Relaxed structures from a DFT study of these cases:
- an N vacancy with added 2 H near the interface of pseudomorphic Al0.25Ga0.75N on GaN(0001)
- an N vacancy near the interface of pseudomorphic Al0.25Ga0.75N on GaN(0001)

They can include metastable forms and reference structures, such as a clean host or a free molecule. Learned potentials proposed many of the starting structures, and made any amorphous part.

A periodic cell (Al20Ga140H2N159, charge -2, net moment 1 μB), relaxed in r2SCAN:
321
Lattice="12.7344 0 0 0 11.0283 0 0 0 25.7721" pbc="T T T"
N -0.001 1.839 0.706
N 3.183 1.837 0.659
N 6.367 1.839 0.708
N 9.55 1.837 0.661
N 1.589 4.593 0.706
N 4.777 4.593 0.707
N 7.957 4.593 0.708
N 11.144 4.593 0.706
N -0.001 7.351 0.66
N 3.182 7.353 0.707
N 6.367 7.351 0.663
N 9.55 7.353 0.708
N 1.592 10.107 0.705
N 4.773 10.107 0.706
N 7.96 10.107 0.709
N 11.14 10.107 0.709
Ga 1.596 0.921 1.334
Ga 4.77 0.921 1.335
Ga 7.965 0.921 1.337
Ga 11.137 0.921 1.337
Ga -0.001 3.675 1.347
Ga 3.183 3.669 1.335
Ga 6.368 3.675 1.349
Ga 9.551 3.669 1.337
Ga 1.585 6.435 1.335
Ga 4.78 6.435 1.336
Ga 7.954 6.435 1.338
Ga 11.147 6.434 1.336
Ga -0.001 9.182 1.335
Ga 3.183 9.189 1.346
Ga 6.367 9.183 1.337
Ga 9.55 9.188 1.35
N 1.598 0.916 3.287
N 4.779 0.916 3.288
N 7.967 0.917 3.291
N 11.144 0.916 3.291
N 0.004 3.672 3.296
N 3.189 3.671 3.288
N 6.375 3.673 3.298
N 9.557 3.67 3.29
N 1.593 6.431 3.289
N 4.783 6.431 3.289
N 7.963 6.429 3.293
N 11.149 6.429 3.289
N 0.003 9.182 3.289
N 3.188 9.187 3.295
N 6.373 9.185 3.29
N 9.555 9.184 3.3
Ga 0.005 1.833 3.932
Ga 3.189 1.833 3.931
Ga 6.373 1.833 3.932
Ga 9.556 1.837 3.94
Ga 1.597 4.591 3.931
Ga 4.781 4.592 3.93
Ga 7.968 4.591 3.937
Ga 11.147 4.591 3.935
Ga 0.002 7.346 3.938
Ga 3.188 7.347 3.929
Ga 6.373 7.348 3.935
Ga 9.558 7.345 3.938
Ga 1.595 10.104 3.929
Ga 4.781 10.106 3.93
Ga 7.964 10.106 3.934
Ga 11.148 10.105 3.932
N 0.008 1.83 5.883
N 3.193 1.83 5.88
N 6.377 1.832 5.885
N 9.559 1.837 5.892
N 1.602 4.589 5.883
N 4.788 4.59 5.881
N 7.975 4.588 5.892
N 11.153 4.588 5.886
N 0.003 7.342 5.889
N 3.193 7.346 5.881
N 6.378 7.347 5.886
N 9.564 7.341 5.892
N 1.598 10.1 5.88
N 4.785 10.104 5.883
N 7.968 10.104 5.887
N 11.15 10.102 5.884
Ga 1.602 0.91 6.52
Ga 4.785 0.914 6.525
Ga 7.97 0.914 6.53
Ga 11.15 0.911 6.527
Ga 0.009 3.669 6.53
Ga 3.196 3.669 6.52
Ga 6.381 3.67 6.527
Ga 9.57 3.674 6.547
Ga 1.6 6.428 6.524
Ga 4.785 6.427 6.523
Ga 7.969 6.426 6.53
Ga 11.152 6.416 6.546
Ga 0.007 9.181 6.526
Ga 3.192 9.185 6.522
Ga 6.376 9.186 6.526
Ga 9.559 9.181 6.529
N 1.61 0.905 8.466
N 4.791 0.913 8.476
N 7.973 0.913 8.482
N 11.149 0.907 8.474
N 0.022 3.662 8.478
N 3.206 3.665 8.465
N 6.389 3.67 8.481
N 9.585 3.676 8.505
N 1.603 6.43 8.47
N 4.789 6.427 8.473
N 7.97 6.425 8.48
N 11.157 6.402 8.503
N 0.01 9.178 8.476
N 3.197 9.184 8.474
N 6.378 9.185 8.478
N 9.56 9.175 8.482
Ga 0.016 1.822 9.114
Ga 3.195 1.83 9.112
Ga 6.381 1.831 9.121
Ga 9.566 1.833 9.127
Ga 1.613 4.587 9.111
Ga 4.791 4.589 9.114
Ga 7.983 4.589 9.127
Ga 0.01 7.339 9.124
Ga 3.196 7.344 9.111
Ga 6.379 7.346 9.117
Ga 9.565 7.335 9.127
Ga 1.6 10.099 9.116
Ga 4.787 10.105 9.117
Ga 7.97 10.103 9.121
Ga 11.154 10.098 9.117
Ga 11.193 4.566 9.194
N 0.018 1.78 11.039
N 1.651 4.604 11.035
N 3.194 1.83 11.061
N 6.379 1.834 11.075
N 9.561 1.837 11.076
N 4.802 4.596 11.065
N 7.986 4.594 11.077
N 0.003 7.336 11.072
N 9.56 7.331 11.076
N 3.205 7.351 11.059
N 6.377 7.353 11.068
N 1.6 10.085 11.067
N 4.787 10.111 11.071
N 7.964 10.109 11.074
N 11.148 10.085 11.065
N 11.234 4.541 11.176
Ga 1.604 0.895 11.706
Ga 4.782 0.921 11.711
Ga 7.973 0.922 11.719
Ga 11.152 0.899 11.702
Ga 3.209 3.674 11.703
Ga 6.387 3.676 11.702
Ga 9.584 3.677 11.742
Ga 1.609 6.429 11.698
Ga 4.786 6.431 11.708
Ga 7.963 6.43 11.719
Ga 11.154 6.404 11.741
Ga 0.004 9.17 11.714
Ga 3.195 9.183 11.7
Ga 6.373 9.19 11.713
Ga 9.555 9.176 11.702
Ga 0.171 3.576 11.894
N 11.076 0.874 13.648
N 6.335 3.685 13.647
N 1.594 6.506 13.644
N 3.191 9.202 13.646
N 9.515 9.207 13.647
N 1.63 0.905 13.664
N 4.741 0.947 13.671
N 7.982 0.959 13.678
N 3.201 3.644 13.661
N 9.457 3.675 13.685
N 4.804 6.461 13.669
N 7.892 6.467 13.679
N 11.089 6.518 13.684
N 12.725 9.137 13.674
N 6.357 9.17 13.675
Ga 12.711 1.878 14.185
H 11.722 3.183 14.248
Ga 1.533 4.587 14.177
H 12.642 4.802 14.212
Al 3.168 1.844 14.261
Ga 6.358 1.854 14.286
Al 9.564 1.862 14.269
Ga 4.756 4.607 14.287
Ga 7.899 4.614 14.295
Al 12.718 7.323 14.266
Ga 3.185 7.368 14.277
Al 6.347 7.37 14.276
Ga 9.497 7.392 14.295
Ga 1.581 10.096 14.282
Ga 4.766 10.125 14.285
Ga 7.945 10.136 14.285
Ga 11.129 10.089 14.278
Ga 11.004 4.675 14.424
N 3.176 1.84 16.16
N 0.003 1.88 16.215
N 6.353 1.886 16.248
N 9.54 1.855 16.172
N 1.544 4.564 16.206
N 4.785 4.587 16.247
N 12.712 7.35 16.169
N 3.168 7.393 16.242
N 6.346 7.366 16.174
N 1.611 10.09 16.243
N 4.73 10.099 16.246
N 7.972 10.108 16.247
N 11.097 10.094 16.244
N 7.888 4.592 16.259
N 9.516 7.414 16.259
N 11.087 4.625 16.373
Ga 1.581 0.932 16.823
Ga 4.755 0.931 16.841
Ga 7.955 0.937 16.842
Ga 11.14 0.938 16.819
Ga 3.153 3.674 16.824
Al 6.337 3.686 16.848
Al 12.698 3.69 16.811
Ga 1.567 6.421 16.816
Ga 4.761 6.444 16.844
Al 3.168 9.193 16.838
Ga 6.352 9.195 16.846
Al 9.532 9.211 16.846
Ga 12.722 9.184 16.836
Ga 9.497 3.675 16.884
Ga 7.929 6.449 16.855
Ga 11.115 6.478 16.883
N 6.347 3.682 18.741
N 12.717 3.682 18.722
N 3.171 9.194 18.733
N 9.535 9.203 18.74
N 1.614 0.943 18.794
N 4.73 0.944 18.803
N 7.978 0.946 18.805
N 11.098 0.947 18.792
N 3.167 3.642 18.794
N 9.518 3.638 18.838
N 1.543 6.454 18.79
N 4.794 6.458 18.805
N 7.909 6.461 18.816
N 11.157 6.478 18.837
N 6.354 9.159 18.807
N 12.723 9.158 18.801
Al 3.169 1.844 19.396
Al 9.539 1.838 19.41
Ga 6.353 1.85 19.406
Ga 12.723 1.853 19.392
Ga 1.568 4.594 19.393
Ga 4.759 4.596 19.403
Ga 7.929 4.6 19.42
Ga 11.131 4.6 19.393
Ga 3.165 7.361 19.398
Al 6.35 7.359 19.408
Ga 9.531 7.374 19.419
Al 12.727 7.361 19.407
Ga 1.585 10.115 19.397
Ga 4.755 10.112 19.404
Ga 7.949 10.116 19.408
Ga 11.128 10.117 19.399
N 3.174 1.842 21.289
N 9.542 1.837 21.299
N 6.355 7.357 21.297
N 12.729 7.358 21.297
N 6.357 1.88 21.366
N 12.725 1.88 21.358
N 1.548 4.58 21.358
N 4.796 4.58 21.364
N 7.911 4.582 21.376
N 11.165 4.58 21.361
N 3.172 7.394 21.36
N 9.537 7.398 21.376
N 1.616 10.095 21.36
N 4.732 10.094 21.364
N 7.981 10.095 21.368
N 11.101 10.094 21.362
Ga 1.588 0.928 21.962
Ga 4.758 0.927 21.966
Ga 7.956 0.927 21.971
Ga 11.13 0.926 21.967
Ga 3.171 3.672 21.964
Al 6.354 3.68 21.971
Ga 9.542 3.672 21.965
Al 12.724 3.68 21.962
Ga 1.577 6.439 21.966
Ga 4.77 6.441 21.966
Ga 7.94 6.443 21.974
Ga 11.141 6.441 21.964
Al 3.173 9.193 21.965
Ga 6.356 9.187 21.969
Al 9.542 9.197 21.971
Ga 12.726 9.188 21.966
N 1.622 0.941 23.92
N 4.734 0.941 23.923
N 7.988 0.941 23.926
N 11.103 0.941 23.924
N 3.177 3.637 23.922
N 9.545 3.637 23.923
N 6.36 3.677 23.863
N 12.729 3.677 23.856
N 1.552 6.454 23.923
N 4.805 6.455 23.924
N 7.918 6.456 23.929
N 11.172 6.455 23.922
N 3.178 9.191 23.858
N 6.362 9.151 23.925
N 9.546 9.194 23.863
N 12.729 9.152 23.923
Al 3.178 1.839 24.535
Ga 6.362 1.844 24.53
Al 9.547 1.84 24.536
Ga 12.73 1.845 24.527
Ga 1.582 4.593 24.527
Ga 4.773 4.594 24.529
Ga 7.95 4.594 24.529
Ga 11.142 4.594 24.526
Ga 3.178 7.358 24.528
Al 6.362 7.354 24.539
Ga 9.547 7.359 24.529
Al 12.729 7.353 24.535
Ga 1.591 10.109 24.526
Ga 4.766 10.108 24.527
Ga 7.958 10.109 24.531
Ga 11.135 10.109 24.53

A periodic cell (Al20Ga140H2N159, charge +3), relaxed in r2SCAN:
321
Lattice="12.7344 0 0 0 11.0283 0 0 0 25.7721" pbc="T T T"
N 3.18 1.838 0.68
N 6.364 1.839 0.731
N 9.549 1.838 0.684
N 12.733 1.841 0.728
N 1.587 4.594 0.724
N 4.774 4.594 0.728
N 7.955 4.594 0.731
N 11.143 4.594 0.729
N 3.181 7.354 0.725
N 6.365 7.352 0.683
N 9.55 7.352 0.73
N 12.732 7.351 0.682
N 1.591 10.109 0.726
N 4.772 10.108 0.726
N 7.959 10.107 0.732
N 11.14 10.107 0.73
Ga 1.596 0.922 1.355
Ga 4.766 0.922 1.355
Ga 7.962 0.922 1.356
Ga 11.136 0.922 1.356
Ga -0.001 3.676 1.368
Ga 3.181 3.67 1.354
Ga 6.364 3.676 1.367
Ga 9.549 3.67 1.357
Ga 1.585 6.436 1.353
Ga 4.778 6.437 1.354
Ga 7.952 6.436 1.356
Ga 11.147 6.436 1.358
Ga -0.001 9.183 1.355
Ga 3.182 9.19 1.364
Ga 6.364 9.184 1.356
Ga 9.55 9.189 1.369
N 1.596 0.923 3.308
N 4.775 0.922 3.308
N 7.963 0.922 3.309
N 11.143 0.923 3.309
N 0.002 3.678 3.317
N 3.185 3.676 3.307
N 6.369 3.679 3.316
N 9.553 3.676 3.31
N 1.592 6.436 3.307
N 4.779 6.436 3.307
N 7.96 6.436 3.309
N 11.147 6.436 3.311
N 0.002 9.19 3.308
N 3.186 9.192 3.313
N 6.369 9.19 3.307
N 9.553 9.192 3.316
Ga 0.003 1.839 3.94
Ga 3.187 1.841 3.942
Ga 6.37 1.84 3.938
Ga 9.553 1.84 3.943
Ga 1.596 4.598 3.938
Ga 4.777 4.598 3.938
Ga 7.962 4.598 3.939
Ga 11.144 4.598 3.941
Ga 0.003 7.354 3.942
Ga 3.187 7.354 3.937
Ga 6.37 7.355 3.942
Ga 9.553 7.354 3.94
Ga 1.594 10.112 3.937
Ga 4.779 10.112 3.937
Ga 7.96 10.112 3.939
Ga 11.146 10.112 3.938
N 0.006 1.843 5.902
N 3.191 1.843 5.901
N 6.375 1.843 5.897
N 9.557 1.843 5.903
N 1.599 4.6 5.9
N 4.783 4.6 5.897
N 7.966 4.599 5.899
N 11.149 4.6 5.903
N 0.007 7.357 5.901
N 3.191 7.356 5.896
N 6.374 7.357 5.898
N 9.557 7.357 5.9
N 1.599 10.115 5.897
N 4.783 10.114 5.895
N 7.965 10.114 5.897
N 11.149 10.115 5.898
Ga 1.6 0.923 6.518
Ga 4.785 0.922 6.517
Ga 7.965 0.923 6.521
Ga 11.148 0.923 6.52
Ga 0.007 3.681 6.518
Ga 3.193 3.682 6.518
Ga 6.374 3.68 6.52
Ga 9.556 3.68 6.521
Ga 1.601 6.439 6.518
Ga 4.783 6.438 6.519
Ga 7.965 6.437 6.52
Ga 11.148 6.44 6.52
Ga 0.006 9.198 6.516
Ga 3.192 9.195 6.517
Ga 6.374 9.195 6.52
Ga 9.556 9.196 6.52
N 1.603 0.927 8.487
N 4.79 0.924 8.48
N 7.97 0.925 8.487
N 11.152 0.926 8.492
N 0.011 3.684 8.498
N 3.195 3.686 8.487
N 6.379 3.682 8.488
N 9.561 3.682 8.492
N 1.605 6.441 8.486
N 4.787 6.441 8.483
N 7.969 6.438 8.485
N 11.152 6.441 8.49
N 0.009 9.201 8.481
N 3.196 9.198 8.482
N 6.379 9.197 8.484
N 9.56 9.199 8.488
Ga 0.011 1.839 9.087
Ga 3.203 1.845 9.09
Ga 6.379 1.843 9.103
Ga 9.558 1.843 9.102
Ga 1.609 4.607 9.089
Ga 4.791 4.606 9.101
Ga 7.968 4.604 9.104
Ga 11.148 4.606 9.087
Ga 0.014 7.366 9.09
Ga 3.2 7.361 9.099
Ga 6.379 7.36 9.101
Ga 9.555 7.361 9.098
Ga 1.604 10.113 9.094
Ga 4.789 10.116 9.101
Ga 7.966 10.116 9.106
Ga 11.152 10.115 9.103
N 0.015 1.842 11.091
N 6.385 1.843 11.074
N 9.563 1.845 11.077
N 3.209 1.85 11.053
N 1.607 4.607 11.092
N 4.791 4.608 11.071
N 7.979 4.603 11.078
N 11.153 4.609 11.091
N 0.021 7.372 11.055
N 3.201 7.36 11.069
N 6.383 7.359 11.067
N 9.559 7.36 11.069
N 1.604 10.118 11.063
N 4.792 10.118 11.069
N 7.969 10.118 11.077
N 11.156 10.121 11.078
Ga 0.015 3.687 11.597
Ga 1.636 0.92 11.661
Ga 4.794 0.924 11.688
Ga 7.968 0.922 11.696
Ga 11.143 0.922 11.688
Ga 3.213 3.678 11.676
Ga 6.381 3.681 11.679
Ga 9.553 3.675 11.688
Ga 4.793 6.446 11.69
Ga 7.968 6.442 11.691
Ga 1.607 6.462 11.678
Ga 11.162 6.474 11.661
Ga 0.016 9.206 11.688
Ga 3.201 9.202 11.677
Ga 6.378 9.194 11.694
Ga 9.559 9.198 11.682
N 1.652 0.975 13.628
N 6.397 3.681 13.642
N 11.219 6.464 13.629
N 3.188 9.218 13.636
N 9.574 9.192 13.647
N 4.762 0.948 13.661
N 8.014 0.942 13.678
N 11.153 0.979 13.687
N 3.204 3.649 13.65
N 9.617 3.652 13.688
N 7.948 6.448 13.669
N 1.575 6.474 13.652
N 4.819 6.465 13.662
N 0.013 9.18 13.665
N 6.379 9.158 13.667
Ga 0.06 1.933 14.111
Ga 11.269 4.6 14.102
Al 3.214 1.849 14.256
Ga 6.379 1.841 14.265
Al 9.567 1.843 14.251
Ga 4.814 4.618 14.266
Ga 7.988 4.601 14.261
Ga 1.726 4.679 14.286
Ga 9.568 7.34 14.257
Al 0.022 7.382 14.258
Ga 3.217 7.39 14.274
Al 6.383 7.358 14.263
Ga 1.599 10.135 14.265
Ga 4.79 10.12 14.272
Ga 7.968 10.102 14.265
Ga 11.159 10.122 14.261
N 0.196 2.067 16.084
N 11.445 4.664 16.079
N 9.517 1.809 16.182
N 3.188 1.853 16.153
N 6.347 1.879 16.236
H 10.749 3.942 16.243
N 4.802 4.6 16.222
N 7.875 4.562 16.234
N 1.673 4.657 16.209
N 6.374 7.34 16.162
N 9.546 7.328 16.222
N 0.013 7.372 16.156
N 3.204 7.425 16.228
N 11.077 10.028 16.234
N 1.612 10.113 16.227
N 4.747 10.1 16.233
N 7.983 10.055 16.236
H 11.947 1.871 16.259
Ga 1.641 0.913 16.847
Al 6.289 3.677 16.849
Ga 11.168 6.481 16.845
Al 9.506 9.099 16.844
Al 3.188 9.212 16.843
Ga 7.834 0.837 16.866
Ga 4.752 0.916 16.854
Ga 3.23 3.673 16.858
Al 0.193 3.793 16.861
Ga 7.936 6.425 16.866
Ga 1.623 6.506 16.857
Ga 4.78 6.452 16.854
Ga 0.015 9.188 16.864
Ga 6.341 9.159 16.854
Ga 10.725 0.63 17.059
Ga 9.102 3.44 17.066
N 0.002 3.678 18.707
N 6.36 3.672 18.734
N 3.173 9.198 18.729
N 9.544 9.176 18.729
N 1.605 0.943 18.782
N 4.729 0.938 18.801
N 7.98 0.928 18.806
N 3.179 3.638 18.799
N 7.917 6.444 18.809
N 11.171 6.436 18.783
N 1.559 6.455 18.797
N 4.801 6.452 18.802
N 6.357 9.148 18.802
N 12.727 9.146 18.805
N 11.073 0.913 18.863
N 9.517 3.614 18.867
Ga 0.003 1.849 19.421
Al 3.175 1.839 19.422
Ga 6.341 1.842 19.442
Ga 1.6 4.604 19.44
Ga 4.769 4.599 19.436
Ga 11.155 4.592 19.422
Al 0.002 7.342 19.423
Ga 9.542 7.34 19.436
Ga 3.184 7.369 19.43
Al 6.353 7.353 19.428
Ga 1.593 10.104 19.43
Ga 4.759 10.105 19.429
Ga 7.95 10.081 19.441
Al 9.512 1.811 19.511
Ga 7.9 4.617 19.488
Ga 11.135 10.042 19.483
N 3.17 1.835 21.297
N 6.36 7.348 21.305
N 12.725 7.345 21.298
N 9.535 1.828 21.352
N 6.357 1.872 21.379
N 12.718 1.872 21.356
N 1.55 4.573 21.371
N 4.8 4.572 21.375
N 7.912 4.574 21.403
N 11.164 4.567 21.357
N 3.176 7.389 21.371
N 9.545 7.382 21.373
N 1.615 10.089 21.369
N 4.735 10.088 21.371
N 7.985 10.083 21.378
N 11.102 10.077 21.399
Ga 1.589 0.92 21.994
Ga 4.753 0.918 21.997
Ga 7.942 0.909 22.021
Ga 11.133 0.914 22.014
Ga 3.175 3.663 21.997
Al 6.35 3.67 22.011
Ga 9.543 3.669 22.015
Al 12.725 3.672 21.991
Ga 1.58 6.436 21.996
Ga 4.774 6.436 21.998
Ga 7.94 6.443 22.011
Ga 11.145 6.431 21.997
Ga 0.002 9.17 22.006
Al 3.177 9.189 21.993
Ga 6.354 9.177 21.999
Al 9.538 9.179 22.009
N 1.618 0.938 23.935
N 4.732 0.937 23.939
N 11.105 0.935 23.948
N 3.176 3.634 23.938
N 9.546 3.635 23.949
N 6.359 3.672 23.887
N 12.727 3.672 23.871
N 1.552 6.45 23.937
N 11.173 6.448 23.938
N 4.804 6.451 23.94
N 7.919 6.452 23.948
N 6.36 9.148 23.941
N 12.731 9.145 23.944
N 3.177 9.189 23.874
N 9.544 9.185 23.886
N 7.984 0.934 23.954
Al 3.177 1.836 24.561
Ga 6.357 1.84 24.563
Al 9.545 1.835 24.567
Ga 12.731 1.842 24.559
Ga 1.581 4.59 24.552
Ga 4.771 4.592 24.557
Ga 7.947 4.591 24.561
Ga 11.144 4.59 24.56
Al 12.731 7.347 24.564
Ga 3.178 7.356 24.553
Al 6.36 7.351 24.565
Ga 9.547 7.352 24.561
Ga 1.592 10.106 24.555
Ga 4.764 10.105 24.554
Ga 7.955 10.1 24.563
Ga 11.134 10.101 24.56

A periodic cell (Al20Ga140H2N159, charge +3), relaxed in r2SCAN:
321
Lattice="12.7344 0 0 0 11.0283 0 0 0 25.7721" pbc="T T T"
N -0.001 1.841 0.728
N 3.183 1.838 0.684
N 6.368 1.839 0.731
N 9.551 1.838 0.68
N 1.588 4.594 0.729
N 4.776 4.594 0.73
N 7.958 4.594 0.728
N 11.144 4.594 0.724
N 0 7.351 0.682
N 3.181 7.352 0.73
N 6.367 7.352 0.683
N 9.551 7.354 0.725
N 1.592 10.108 0.729
N 4.773 10.107 0.732
N 7.96 10.108 0.726
N 11.14 10.109 0.726
Ga 1.596 0.922 1.356
Ga 4.769 0.922 1.356
Ga 7.965 0.922 1.355
Ga 11.136 0.923 1.355
Ga 3.182 3.67 1.357
Ga 6.367 3.676 1.367
Ga 9.55 3.67 1.354
Ga 12.732 3.676 1.368
Ga 1.584 6.436 1.358
Ga 4.78 6.436 1.357
Ga 7.953 6.437 1.354
Ga 11.146 6.436 1.353
Ga 3.182 9.189 1.369
Ga 6.367 9.184 1.356
Ga 9.55 9.19 1.364
Ga 12.732 9.183 1.355
N 1.588 0.923 3.309
N 4.768 0.922 3.309
N 7.957 0.922 3.308
N 11.136 0.923 3.308
N 3.178 3.676 3.31
N 6.362 3.679 3.316
N 9.546 3.676 3.307
N 12.729 3.678 3.317
N 1.585 6.436 3.311
N 4.772 6.436 3.309
N 7.952 6.436 3.307
N 11.139 6.436 3.307
N 3.179 9.192 3.317
N 6.362 9.19 3.307
N 9.546 9.192 3.313
N 12.729 9.19 3.308
Ga 3.179 1.84 3.943
Ga 6.362 1.84 3.938
Ga 9.545 1.841 3.942
Ga 12.729 1.839 3.94
Ga 1.588 4.598 3.941
Ga 4.77 4.598 3.939
Ga 7.954 4.598 3.938
Ga 11.136 4.598 3.938
Ga 3.179 7.354 3.94
Ga 6.362 7.355 3.942
Ga 9.545 7.354 3.937
Ga 12.729 7.354 3.942
Ga 1.586 10.112 3.938
Ga 4.772 10.112 3.939
Ga 7.953 10.112 3.937
Ga 11.138 10.112 3.937
N 3.175 1.843 5.903
N 6.357 1.842 5.897
N 9.541 1.843 5.901
N 12.726 1.843 5.902
N 1.584 4.6 5.903
N 4.766 4.599 5.899
N 7.95 4.6 5.897
N 11.134 4.6 5.9
N 3.175 7.357 5.9
N 6.358 7.357 5.898
N 9.542 7.356 5.896
N 12.726 7.357 5.901
N 1.584 10.115 5.898
N 4.767 10.114 5.897
N 7.949 10.113 5.895
N 11.134 10.115 5.897
Ga 1.584 0.923 6.521
Ga 4.768 0.922 6.521
Ga 7.947 0.922 6.518
Ga 11.132 0.923 6.518
Ga 3.177 3.68 6.521
Ga 6.358 3.68 6.52
Ga 9.539 3.682 6.518
Ga 12.725 3.681 6.518
Ga 1.584 6.44 6.52
Ga 4.767 6.437 6.52
Ga 7.949 6.438 6.519
Ga 11.131 6.439 6.518
Ga 3.176 9.196 6.52
Ga 6.358 9.195 6.52
Ga 9.54 9.195 6.517
Ga 12.726 9.198 6.517
N 1.58 0.926 8.492
N 4.762 0.925 8.487
N 7.942 0.924 8.48
N 11.129 0.927 8.487
N 3.171 3.682 8.492
N 6.353 3.682 8.488
N 9.537 3.686 8.487
N 12.721 3.684 8.498
N 1.58 6.441 8.49
N 4.763 6.438 8.485
N 7.945 6.44 8.483
N 11.127 6.44 8.486
N 3.172 9.199 8.488
N 6.354 9.197 8.484
N 9.537 9.197 8.482
N 12.724 9.201 8.481
Ga 3.175 1.842 9.102
Ga 6.353 1.842 9.103
Ga 9.529 1.845 9.09
Ga 12.721 1.839 9.087
Ga 1.585 4.606 9.087
Ga 4.764 4.604 9.104
Ga 7.942 4.606 9.101
Ga 11.123 4.606 9.089
Ga 3.177 7.361 9.098
Ga 6.354 7.36 9.101
Ga 9.532 7.361 9.099
Ga 12.718 7.366 9.09
Ga 1.58 10.114 9.103
Ga 4.766 10.116 9.106
Ga 7.943 10.116 9.101
Ga 11.129 10.113 9.094
N 3.17 1.845 11.077
N 6.348 1.843 11.074
N 9.524 1.85 11.053
N 12.718 1.842 11.091
N 1.58 4.609 11.091
N 4.754 4.603 11.078
N 7.942 4.607 11.072
N 11.126 4.606 11.091
N 3.174 7.361 11.069
N 6.35 7.359 11.067
N 9.532 7.36 11.069
N 12.712 7.372 11.055
N 1.577 10.121 11.078
N 4.764 10.118 11.077
N 7.941 10.118 11.069
N 11.128 10.117 11.063
Ga 12.718 3.686 11.596
Ga 1.59 0.922 11.688
Ga 4.764 0.922 11.696
Ga 7.938 0.924 11.688
Ga 11.097 0.919 11.661
Ga 3.179 3.675 11.688
Ga 6.351 3.681 11.679
Ga 9.52 3.677 11.676
Ga 4.765 6.442 11.691
Ga 7.939 6.446 11.691
Ga 1.571 6.474 11.661
Ga 11.125 6.462 11.678
Ga 3.174 9.198 11.682
Ga 6.355 9.194 11.694
Ga 9.532 9.201 11.677
Ga 12.716 9.206 11.688
N 11.081 0.974 13.629
N 6.336 3.68 13.642
N 1.513 6.464 13.629
N 3.158 9.193 13.647
N 9.545 9.217 13.636
N 4.718 0.942 13.678
N 7.97 0.947 13.661
N 1.58 0.979 13.687
N 9.529 3.65 13.65
N 3.116 3.651 13.688
N 4.785 6.449 13.669
N 7.913 6.464 13.662
N 11.157 6.474 13.652
N 6.354 9.158 13.667
N 12.719 9.179 13.665
Ga 12.672 1.934 14.111
Ga 1.464 4.6 14.103
Al 3.166 1.843 14.251
Ga 6.353 1.841 14.265
Al 9.519 1.849 14.256
Ga 4.744 4.601 14.261
Ga 7.918 4.617 14.266
Ga 11.008 4.678 14.285
Ga 3.164 7.341 14.257
Al 6.349 7.358 14.263
Ga 9.515 7.389 14.274
Al 12.71 7.382 14.258
Ga 1.572 10.122 14.26
Ga 4.764 10.102 14.265
Ga 7.942 10.12 14.272
Ga 11.133 10.134 14.265
N 12.536 2.067 16.084
N 1.287 4.663 16.079
N 3.215 1.809 16.182
N 6.385 1.879 16.236
N 9.544 1.853 16.153
H 1.982 3.94 16.244
N 4.857 4.563 16.234
N 7.93 4.599 16.222
N 11.059 4.657 16.209
N 3.185 7.329 16.222
N 6.358 7.34 16.162
N 9.528 7.425 16.228
N 12.719 7.372 16.156
N 1.655 10.029 16.234
N 4.749 10.055 16.236
N 7.985 10.101 16.233
N 11.12 10.112 16.227
H 0.785 1.869 16.258
Ga 11.09 0.913 16.847
Al 6.442 3.677 16.849
Ga 1.564 6.481 16.845
Al 3.226 9.099 16.844
Al 9.543 9.212 16.843
Ga 4.898 0.837 16.866
Ga 7.98 0.916 16.854
Ga 9.502 3.673 16.858
Al 12.538 3.793 16.861
Ga 4.796 6.426 16.866
Ga 7.952 6.452 16.854
Ga 11.109 6.506 16.857
Ga 6.391 9.16 16.854
Ga 12.717 9.188 16.864
Ga 2.007 0.63 17.059
Ga 3.63 3.44 17.066
N 6.371 3.672 18.734
N 12.729 3.678 18.707
N 3.187 9.176 18.729
N 9.558 9.198 18.729
N 4.752 0.928 18.805
N 8.002 0.938 18.801
N 11.127 0.942 18.782
N 9.553 3.638 18.799
N 1.561 6.435 18.783
N 4.815 6.444 18.809
N 7.931 6.452 18.802
N 11.173 6.455 18.797
N 0.004 9.146 18.805
N 6.375 9.148 18.802
N 1.658 0.914 18.863
N 3.215 3.614 18.867
Ga 6.391 1.842 19.442
Al 9.557 1.839 19.422
Ga 12.728 1.849 19.421
Ga 1.577 4.592 19.422
Ga 7.963 4.599 19.436
Ga 11.132 4.604 19.44
Ga 3.19 7.341 19.436
Al 12.73 7.342 19.423
Al 6.379 7.353 19.428
Ga 9.548 7.369 19.43
Ga 4.782 10.081 19.441
Ga 7.972 10.105 19.429
Ga 11.138 10.104 19.43
Al 3.22 1.811 19.511
Ga 4.832 4.617 19.488
Ga 1.597 10.042 19.483
N 9.562 1.835 21.297
N 0.006 7.345 21.298
N 6.372 7.348 21.305
N 3.197 1.828 21.352
N 0.013 1.872 21.357
N 6.374 1.872 21.379
N 1.568 4.567 21.358
N 4.819 4.575 21.403
N 7.932 4.572 21.375
N 11.182 4.573 21.371
N 3.187 7.382 21.373
N 9.556 7.389 21.371
N 1.63 10.077 21.399
N 4.746 10.083 21.378
N 7.997 10.089 21.371
N 11.117 10.089 21.369
Ga 1.598 0.914 22.014
Ga 4.789 0.909 22.02
Ga 7.978 0.918 21.997
Ga 11.142 0.92 21.994
Al 0.006 3.672 21.991
Ga 3.189 3.669 22.015
Al 6.381 3.67 22.011
Ga 9.556 3.663 21.997
Ga 1.587 6.431 21.997
Ga 4.791 6.443 22.011
Ga 7.958 6.436 21.998
Ga 11.152 6.436 21.996
Al 3.193 9.179 22.009
Ga 6.377 9.177 21.999
Al 9.555 9.189 21.993
Ga 12.729 9.17 22.006
N 1.627 0.935 23.948
N 7.999 0.937 23.939
N 11.113 0.938 23.935
N 3.185 3.636 23.949
N 9.555 3.634 23.938
N 0.004 3.673 23.871
N 6.372 3.672 23.887
N 1.559 6.448 23.938
N 4.812 6.453 23.948
N 7.927 6.451 23.94
N 11.18 6.45 23.937
N 0 9.145 23.944
N 6.371 9.148 23.941
N 3.188 9.185 23.886
N 9.554 9.189 23.874
N 4.747 0.934 23.954
Ga 0.001 1.842 24.559
Al 3.187 1.835 24.567
Ga 6.375 1.84 24.563
Al 9.555 1.836 24.561
Ga 1.587 4.59 24.56
Ga 4.785 4.591 24.561
Ga 7.96 4.592 24.558
Ga 11.15 4.59 24.552
Al 0.001 7.348 24.564
Ga 3.184 7.352 24.561
Al 6.372 7.351 24.565
Ga 9.553 7.356 24.553
Ga 1.597 10.101 24.56
Ga 4.776 10.1 24.563
Ga 7.967 10.105 24.554
Ga 11.139 10.106 24.555
